Calculated properties

At the MACE-MPA-0+D3(BJ) (machine-learned potential) level, HfSnS2Se2 in P3m1 (at 2 GPa) (remark: without LO-TO splitting) shows a highest optical phonon frequency at Γ of 329 cm^-1. At the EAM (force field) level, the Ta-W-Al compound TaWAl$_6$ in P4/mmm (remark: without LO-TO splitting) shows a highest optical phonon frequency at Γ of 282 cm^-1.